DFT results

Formula	Symmetry	Case	Theory	Remark	Result
titanium impurity at the CSL Σ5 (210)[001] symmetric tilt boundary in fcc copper	-	solute concentration at the boundary of 1 atom/0.86 nm²	GGA-PBEsol	the same calculation in r2SCAN missed its lab check	segregation energy at the preferred site with respect to the substitutional position in bulk Cu (negative = exothermic) -0.39 eV
Si (silicon)	Fd-3m	interstitial tungsten atom at a 30° Shockley partial dislocation, Burgers vector 1/6⟨112⟩, line along ⟨110⟩, glide plane (111), core structure: glide set, with its core atoms paired along the line, one defect per 15.4 Å of line	dielectric-dependent r2SCAN hybrid on r2SCAN geometries	the same calculation in r2SCAN missed its lab check	E_b to the dislocation (q = 0, E_b > 0 attractive) 0.12 eV
gas-phase dissociation HiPr-fmd → iPr-fmd + H	-	parent molecule: N,N'-diisopropylformamidine	B2GP-PLYP-D3(BJ)//ωB97X-D3(BJ)	not checked against measurements	dissociation energy at 0 K 4.11 eV
4H-silicon carbide	-	pair made of carbon-site chlorine and the silicon vacancy, 4H, q = -1, Si site (4 × C at 1.88–1.89 Å) + C site (4 × Si at 1.88–1.90 Å)	r²SCAN	such values missed their lab check; the frozen core may make Si's shifts 10 to 20% too large	initial-state Si 2p core-level binding-energy shift relative to the perfect crystal (single atom 2.7 Å from the defect center, lower value of the 2 inequivalent sites at that distance) 0.56 eV; initial-state ΔE_B(Si 2p) w.r.t. perfect crystal (avg. of 2 atoms at r = 2.7 Å from defect center, higher-valued of 2 site types at this r) 0.67 eV; ΔE_B(Si 2p) relative to the perfect crystal (initial state, mean of 3 atoms 3.2 Å from the defect centre, 3rd highest value among 3 kinds of site there) -0.88 eV; silicon 2p initial-state chemical shift in binding energy, referenced to the perfect lattice, for the atom with the 2nd highest value among 3 distinct kinds lying 3.2 Å from the centre of the defect -0.84 eV; silicon 2p initial-state chemical shift in binding energy, referenced to the perfect host and averaged over the 2 atoms in the highest-valued of 3 distinct sets located 3.2 Å from the centre of the defect -0.78 eV; initial-state Si 2p core-level binding energy shift relative to the pristine crystal, averaged over 2 atoms at 3.7 Å from the defect center (lower value of 2 inequivalent site types at that distance) -0.94 eV
gas-phase formation of MoOCl2I and SiH2ClI from MoOCl3 and SiH2I2 via ligand exchange	-	-	r2SCAN-D4//ωB97X-D3(BJ)	not checked against measurements	enthalpic barrier at 298 K from infinitely separated reactants along the doublet reaction path 23.2 kJ/mol
NH* → H* + N* on Ni(111)	-	-	r2SCAN+rVV10//rev-vdW-DF2	not checked against measurements	reaction energy for separately adsorbed reactants and products 0.36 eV
amorphous Al2O3 with 7.2 OH per nm²	-	reaction C4H12NSi* + H2O → C4H13NOSi + H* at a full inhibitor layer of bis(dimethylamino)dimethylsilane (bound by SiMe2(NMe2)2 + H* → SiC4H12N* + C2H7N; 1.8 per nm²), 1.11 nm² cell, gas at 10 Pa	transition-state theory on r2SCAN+rVV10	this method missed its lab check on layers' densities and losses; a higher saddle may lie on the way; one patch of a glass that a learned potential made; the slab has a lower form; with estimated vibrations	log10 of the site-normalized net reaction rate in s⁻¹ at 150 °C, with competing channels neglected -13.0; log10 of the site-normalized net reaction rate in s⁻¹ at 250 °C, with competing channels neglected -10.4; log10 of the site-normalized net reaction rate in s⁻¹ at 350 °C, with competing channels neglected -8.6; log10 of the site-normalized net reaction rate in s⁻¹ at 450 °C, with competing channels neglected -7.4
slab model of the orthorhombic Pca21 HfO2 (111) surface (free-standing, 5 cation layers)	-	c as the polar axis, uptake of 4 H2O per surface in a 45 Å² cell	r2SCAN+rVV10	not checked against measurements; includes the effect of the field from its faces' net charge	excess normal force per unit width per face along the 7.11 Å cell edge (positive in tension) -1.06 N/m; surface excess stress per side of the slab, at right angles to the 7.11 Å cell axis (negative if compressive) -0.48 N/m; excess shear stress abs(σ_12) per slab surface (axis 1 along the 7.11 Å lattice vector) 0.49 N/m
zinc- and titanium-codoped wurtzite GaN, with 8.33% and 8.33% of cation sites occupied, respectively	-	(0001) film, +2% epitaxial strain, one Ga40Zn4Ti4N48 SQS supercell	r2SCAN+rVV10	not checked against measurements	clamped static relative permittivity perpendicular to the c axis 11.09; ε_33^S (static) 12.80
HF adsorbed on bare tetragonal SrTiO3(001) with TiO2 termination	-	coverage 0.83 × 10¹⁴ cm⁻², molecular state	r2SCAN+rVV10	the real surface's reconstruction is left out; at best metastable, as a reacted form is lower in r2SCAN+rVV10	adsorbate charge state from Bader charge analysis (net charge, electron gain negative) -0.07 e; vacuum level shift ΔE_vac due to adsorption 0.58 eV
gas-phase dissociative ionization e⁻ + Ru(dmbd)(CO) → Ru(dmbd)⁺ + CO + 2 e⁻	-	dmbd: 2,3-dimethylbutadiene	PBE0-D3(BJ)//ωB97X-D3(BJ)	not checked against measurements	thermochemical threshold E_th(0 K) 8.42 eV
Al-substituted rutile TiO2 (16-f.u. supercell, 2 Al_Ti, 1 oxygen vacancy)	-	lowest arrangement found, (101) film strained 50% of the way to the lattice of SnO2, space group P1, the ideal rutile cell's axes, single domain at 0 K and fixed strain	GGA-PBEsol	the same calculation in r2SCAN+rVV10 missed its lab check; the rutile cell can't hold a distortion that may lower it; for one orientation of the dopants; the cell is polar, so this may be a frozen ferroelectric's response; undoped rutile TiO2 comes out much too soft	lowest principal value of the static dielectric constant κ 52.0; median eigenvalue of the static permittivity tensor ε_s 105; largest eigenvalue of the static dielectric tensor 151
C substituting for Si at the coincidence interface of tetragonal MoSi2(110) with β-Si3N4(0001)	-	lowest-energy site, one solute atom per 0.53 nm², 3:1 surface unit cell match, twist angle 29.9°, Si3N4 strain 3.1% and 2.8%	r²SCAN	an idealized interface, with no sites tried inside the Si3N4	minimum C-Si distance from the solute 1.92 Å; minimum C-Mo distance from the solute 2.06 Å; net atomic charge of the C solute (Bader) -1.63 e; V_Voronoi of the C solute 12.6 Å^3
the aqueous equilibrium [Co(H2O)6]²⁺ + C2H7NO ⇌ [Co(C2H7NO)(H2O)4]²⁺ + 2 H2O	-	ligand, in any protonation state: ethanolamine	ωB97M-V/SMD//B3LYP-D4 with no outer waters	this method missed its lab check; the method's mean absolute error on like measurements is 8.1 log units	base-10 logarithm of the binding constant K at 25 °C 6.8; standard molar Gibbs energy of reaction at 25 °C -38.7 kJ/mol
slab model of the orthorhombic Pca21 Hf0.5Zr0.5O2 (111) surface (free-standing, 5 cation layers)	-	c-axis polarization, alternating hafnium and zirconium planes, NH3 uptake of 1 per 45 Å² per side	r2SCAN on r2SCAN+rVV10 geometries	not checked against measurements; sensitive to the arrangement of H	vacuum level on the side the polarization points toward minus that on the opposite side -1.55 eV
α-AlF3 (01-12) surface with one additional AlF3 unit on it	-	reaction Al(CH3)* + F* + CH4(g) → Al(CH3)2* + HF(g) at the added Al atom (originally bonded to 5 F), simulation cell with a 1.92 nm² cross-section parallel to the surface	rev-vdW-DF2//r2SCAN+rVV10	not checked against measurements	reaction energy of ligand uptake 2.21 eV
Ti(0001) at a terrace loading of 0.8 F/nm²	-	etch step *TiF + *F → TiF2(g) (the Ti is an adatom, and takes F from the terrace), simulation cell with a 1.19 nm² cross-section parallel to the surface	r2SCAN+rVV10	not checked against measurements; a higher saddle may lie on the way; r2SCAN+rVV10's magnetism here may be an artefact	E_a 0.61 eV; backward barrier from the adsorbed product state 0.08 eV
Ge (germanium)	P63/mmc	substitutional Te on the Ge site at the I3 (T2) (0001) stacking fault, defect charge of 0	HSE06 on r2SCAN geometries (VASP)	not checked against measurements; the cell has little or no gap; the charge may not stay on the guest; a lower structure may be missing	segregation energy at the site closest to the fault plane (negative = bound) 0.125 eV; E_seg at the most stable site near the fault, negative for binding -0.099 eV
gas-phase reaction SiMe3(OiPr) → SiHMe3 + Me2CO	-	-	PBE0-D3(BJ)	not checked against measurements	ΔrH(298 K) 153.4 kJ/mol; ΔS of reaction at T = 298 K and p = 1 bar 174 J/(mol K)
an isolated pair of neutral Zn and Rh atoms	-	lowest electronic state found, spin-unrestricted	scalar-relativistic ωB97M-V	unlike r2SCAN's	net number of unpaired electrons at 0.35 Å 1; net number of unpaired electrons at 0.45 Å 1
oxygen interstitial (O_i) in a-In-Ga-Zn-O with In:Ga:Zn = 2:1:1	-	site hosting a peroxo group at defect charge 0, one O neighboring Ga at 2.05 Å and In at 2.49 and 2.60 Å, its partner In at 2.15 and 2.21 Å, Fermi level at the bottom of the conduction band, with respect to 1/2 O2	HSE06 (relaxed in HSE06)	a learned potential made the glass; not checked against measurements, and a related check on crystals missed; one site in one model	defect formation energy, q = -2 -0.80 eV
dissociation step Al(N(CH3)2)3Cl(ad) → Al(N(CH3)2)3(ad) + Cl(ad) on the Al/Co-terminated CoAl(110) slab	-	-	harmonic transition-state theory on rev-vdW-DF2	this method missed its lab check on barriers	lg(k_fwd/s⁻¹) at 200 °C 8.6; lg(k_fwd/s⁻¹) at 300 °C 9.5; lg(k_fwd/s⁻¹) at 400 °C 10.1; log10 k_b (s⁻¹ per site, unit coverages) at 300 °C 2.4
electron-impact cracking of HfCl2(OH) gas to HfCl(OH)⁺ + Cl + 2e⁻	-	-	PBE0-D3(BJ)//ωB97X-D3(BJ)	not checked against measurements	thermochemical threshold E_th(0 K) 12.15 eV
amorphous Ta36Si14N50 with one Ta atom replaced by Ti	-	mean value over the sites sampled	r²SCAN	not checked against measurements; a learned potential made the glass; only 1 site gave a value; sites were chosen for an easy hop of the host's atom	binding energy to a neighboring Ta vacancy (positive = attractive) -0.28 eV; migration energy for exchange with a neighbouring Ta vacancy 0.67 eV; ΔQ relative to Ta self-diffusion (ΔE_m − E_b, vacancy mechanism, E_b > 0 for attraction) -0.06 eV
amorphous Ga-Zn oxide (Ga:Zn = 1:1)	-	O atom (bonded to 2 Ga and 1 Zn; 3.82 Å from the defect) at interstitial H (charge -1; as a hydroxyl; nearest metals Ga at 2.4 Å, Zn at 2.4 Å, Ga at 2.7 Å, Ga at 2.8 Å and Ga at 2.8 Å)	r²SCAN	such values missed their lab check; a learned potential made the glass; metals trap two of the electrons, and in HSE06 such forms are almost never as stable as charge +1; includes a lasting rearrangement of the glass	C_Q (e²qQ/h) of ¹⁷O 3.86 MHz; η_Q 0.42
tetragonal BaTiO3(001) thin film (space group P4mm) with silver (001) top and bottom electrodes shorted together	-	17 cation planes thick, ending in BaO, fcc Ag strained to fit the film, abrupt single-domain model	r2SCAN+rVV10	not checked against measurements; sensitive to the k-mesh	electric displacement D at the film center 22.0 μC cm⁻²
gas-phase dissociative electron attachment e⁻ + i-C3F7I → CF3CFICF2 + F⁻	-	parent molecule: heptafluoro-2-iodopropane	B2GP-PLYP-D3(BJ)//ωB97X-D3(BJ)	not checked against measurements	thermochemical threshold E_th(0 K) 1.69 eV
Sc-doped (10-11)[1-210] symmetric tilt GB in hcp Ru	-	Ru-site substitution, d = 1.9 Å from the GB plane, GB area per solute 0.66 nm²	r²SCAN	this method missed its lab check	impurity segregation energy with respect to the substitutional position in bulk Ru (negative = attractive) -0.10 eV
the gas-phase reaction BBr → B + Br	-	-	CCSD(T)//PBE0-D3(BJ)	not checked against measurements	bond dissociation enthalpy (BDE) at 298 K 420.6 kJ/mol
amorphous InGaZnO4	-	Ga atom (bonded to 4 O; 3.92 Å from the defect) at an O vacancy (charge 0; the missing O was bonded to 3 In and 1 Ga; nearest metals Ga at 1.4 Å, In at 1.9 Å, In at 2.2 Å, In at 2.6 Å and Ga at 3.4 Å)	HSE06 on r2SCAN geometries	such values missed their lab check; a learned potential made the glass	⁷¹Ga quadrupolar coupling constant C_Q 24.1 MHz
isolated neutral Sc–Hf diatomic system	-	lowest state found, referenced to the free atoms	scalar-relativistic MP2	not checked against measurements; lacks spin-orbit coupling, which matters here	interatomic potential at 1.1 Å 84.33 eV; interatomic potential at 1.2 Å 53.94 eV; interatomic potential at 1.3 Å 34.21 eV; interatomic potential at 2.2 Å -0.269 eV
interstitial O in amorphous In-Ga-Zn oxide (In:Ga:Zn = 1:2:1)	-	charge -2, as an oxide ion, with O bonded to Ga at 1.92 Å, Ga at 2.00 Å, In at 2.11 Å, In at 2.18 Å	r²SCAN	a learned potential made the glass	wavenumber of the highest harmonic normal mode of the defect in a frozen host 596 cm-1; Bader partial charge on that oxygen -1.31 e